Calculated properties

We ran PBEsol ΔSCF on r²SCAN+rVV10 geometries on a Si atom (bonded to 4 F, and to N of the surface) of intact adsorbed SiF4 on bare β-Si3N4(0001) (coverage 0.67 per nm²) (remark: not checked against measurements; the surface is metastable, as it has a lower form; partly dissociated, with a bond stretched by over 18%; at best metastable, as a reacted form is lower) and found that its Si 2p3/2 core-level shift with respect to Si bound to 4 F atoms in gaseous SiF4 is -1.11 eV.
When a Si atom (bonded to O and 3 C) of intact adsorbed SiMe3(OH) on pristine Ir(111) (adsorption density 0.98 nm⁻²) is calculated with PBEsol ΔSCF on r²SCAN+rVV10 geometries (remark: not checked against measurements), the core-level Si 2p3/2 binding-energy shift (relative to Si bonded to O and 3 C in gaseous SiMe3(OH), after adding the adsorbate-free surface's work function) is -0.01 eV.
We ran r²SCAN ΔSCF on r²SCAN+rVV10 geometries on a Si atom (bonded to 3 H and N, and to 3 Co of the surface; one of 2 alike) of intact adsorbed trisilylamine on pristine Co(0001) (adsorption density 1.19 nm⁻²) (remark: not checked against measurements; at best metastable, as a reacted form is lower) and found that its Si 2p3/2 CLS (reference: Si bonded to 3 H and N in SiH3(NSi2H6) gas, WF of the adsorbate-free surface added) is -1.68 eV, its initial-state part of the Si 2p3/2 shift (relative to Si bonded to 3 H and N in gaseous SiH3(NSi2H6), after adding the adsorbate-free surface's work function) is 1.35 eV and its final-state (screening) part of the Si 2p3/2 shift (relative to Si bonded to 3 H and N in gaseous SiH3(NSi2H6), after adding the adsorbate-free surface's work function) is -3.03 eV.
We ran r²SCAN ΔSCF on r²SCAN+rVV10 geometries on a Si atom (in C3H9Si; bonded to 3 C, and to O of the surface) of reacted SiMe3Cl (split into C3H9Si (on O) and Cl (on Ti)) on bare (110) surface of rutile TiO2 (adsorption density 0.87 nm⁻²) (remark: not checked against measurements; other products may be lower) and found that its Si 2p3/2 binding energy minus that of Si bonded to 3 C and one Cl in Si(CH3)3Cl gas is -0.81 eV, its initial-state effect on the Si 2p3/2 CLBE shift, referenced to Si bonded to 3 C and Cl in SiMe3Cl vapor is 0.38 eV and its final-state (screening) part of the Si 2p3/2 shift relative to Si bonded to 3 C and Cl in gaseous SiMe3Cl is -1.19 eV.